HSE06 predicts that the potassium ytterbium oxide KYbO2 (R-3m) (fixed RbYbO2 cell) (remark: 4f levels left out) has a calculated minimum direct band gap of 5.013 eV.